DFT results

Q: What does r²SCAN give for YZnSi (I4₁md)?
A: The net magnetization is 0.0 μB per atom.

Task: estimate the r2SCAN+U result for Fe₈Si₃O₁₆ (P1).
Answer: net magnetization 1.0 μB per atom

Task: estimate the r²SCAN result for Na₃TlPb₄ (I4₁22).
Answer: net magnetization 0.0 μB per atom

Q: What does r²SCAN give for Ba₂CoF₆ (Fm3̄m)?
A: The net magnetization is 0.0 μB per atom.

Q: What does HSE06 give for KTaSe₃ (C222₁)?
A: The net magnetization is 0.0 μB per atom.

Task: estimate the r²SCAN result for TiTc₃Ir₃B₃ (P6₃mc).
Answer: net magnetization 0.0 μB per atom

Task: estimate the r²SCAN result for Sr2Fe3As4 (P2/c) (remark: the magnetic order is undecided).
Answer: net magnetization 0.0 μB per atom

Q: What does r2SCAN+rVV10 give for manganese tetraphosphide (MnP₄) (C2/c) (remark: the magnetic order is undecided)?
A: The net magnetization is 0.0 μB per atom.